DFT-LDA gives scandium incorporated on the silver sublattice in AgInSe₂ (silver indium diselenide) (R3̄m, #166) (25% Sc substitution) a density of states within about 0.4 eV of the Fermi level of 0.277 states/eV per atom. r²SCAN-L predicts that Bi₄GaCa₂ (I4/mmm, #139) (remark: doubtful) has a density of states within about 0.4 eV of the Fermi level of 0.423 states/eV per atom. HSE06 hybrid DFT predicts that a neutral vacancy on the magnesium sublattice in Ni₃Sc₃Mg₂ (P6₃/mcm, #193) (32 atoms per supercell) has a density of states within about 0.4 eV of the Fermi level of 0.593 states/eV per atom. HISS gives keithconnite (Pd₂₀Te₇) a density of states within about 0.4 eV of the Fermi level of 0.297 states/eV per atom. HSE12 gives RuB₂ (ruthenium diboride) (Pmmn, #59) a density of states within about 0.4 eV of the Fermi level of 0.113 states/eV per atom. r2SCAN meta-GGA gives lithium incorporated on the zinc sublattice in ZnCa (R3̄m, #166) (1 out of 14) a density of states within about 0.4 eV of the Fermi level of 0.724 states/eV per atom. HSE06 hybrid DFT predicts that ordered W₀.₅Mo₀.₅Si (P4mm, #99) has a density of states within about 0.4 eV of the Fermi level of 0.256 states/eV per atom. TM predicts that lutetium incorporated on the barium sublattice in ordered Ba₀.₅Ca₀.₅NiSi (P4mm, #99) (1 out of 4) has a density of states within about 0.4 eV of the Fermi level of 0.711 states/eV per atom.